Formula & Symmetry & Case & Method & Result & experimental value \\
\hline
PdNiSi & F-43m & - & DFT-PBEsol & density 7.594 g/cm^3; mean NN distance 2.394 angstrom; lattice parameter a 5.529 angstrom; mean Pd-site bond distance (CN = 4) 2.394 angstrom & - \\
6H-SiC & P63mc & started as P63mc & DFT-r2SCAN & density 3.224 g/cm^3; mean NN distance 1.885 angstrom; lattice parameter a 3.078 angstrom; cell parameter along the c axis 15.10 angstrom; shortest interatomic distance involving Si 1.884 angstrom & density 3210 kg/m³, or 3.21 g/cm³ (6H, 300 K), a = 3.073, c = 15.079 Å (6H) \\
CrSe$_{2}$ & P6$_{3}$/mmc, No. 194 & - & rev-vdW-DF2 & density 6.187 g/cm^3; mean NN distance 2.424 angstrom; lattice parameter a 3.195 angstrom; cell parameter along the c axis 12.75 angstrom; shortest interatomic distance involving Cr 2.424 angstrom & - \\
CsCl-type BrCs & - & - & DFT-PBE & density 4.163 g/cm^3; mean NN distance 3.806 angstrom; lattice parameter a 4.395 angstrom; mean Cs-site bond distance (CN = 8) 3.806 angstrom & density 4.4571 g/cm³ (260 K), a = 4.3 Å (CsCl type) \\